ωB97X-D3(BJ) run on gaseous PhCN⁻, doublet, anion of: benzonitrile finished: zero-point vibrational energy = 2.608 eV
ωB97X-D3(BJ) run on gaseous Ta(CF3)F4, name: tetrafluoro(trifluoromethyl)tantalum finished: zero-point vibrational energy = 0.612 eV
ωB97X-D3(BJ) run on gaseous SeO2F⁻, singlet, anion of: fluorodioxoselenium finished: zero-point vibrational energy = 0.212 eV
ωB97X-D3(BJ) run on gaseous AsO(OH)2⁻, singlet, anion of: dihydroxooxoarsenic finished: zero-point vibrational energy = 0.817 eV, lowest harmonic frequency = 202 cm⁻¹, highest harmonic vibrational frequency = 3807 cm⁻¹
ωB97X-D3(BJ) run on gaseous RhCl(CO)⁻, doublet, anion of: carbonylchlororhodium finished: zero-point vibrational energy = 0.242 eV, lowest harmonic frequency = 71 cm⁻¹, highest harmonic vibrational frequency = 2009 cm⁻¹
ωB97X-D3(BJ) run on gaseous SiHFClBr, name: bromochlorofluorosilane finished: zero-point vibrational energy = 0.411 eV, lowest harmonic frequency = 153 cm⁻¹, highest harmonic vibrational frequency = 2345 cm⁻¹
ωB97X-D3(BJ) run on gaseous YH(OMe)2⁻, doublet, anion of: hydridodimethoxoyttrium finished: zero-point vibrational energy = 2.324 eV
ωB97X-D3(BJ) run on gaseous GeHF⁺, doublet, cation of: fluorogermylene finished: zero-point vibrational energy = 0.192 eV